Calculated properties

PdTi5 [Cmmm] (+3% uniaxial strain along [100]) was studied in BEEF-vdW, where its average DOS within approximately ±0.2 eV of the Fermi level equals 1.548 states/eV per atom, its ΔE vs. the undeformed cell equals 1.798 meV/atom and its tension-positive uniaxial stress equals 1.689 GPa.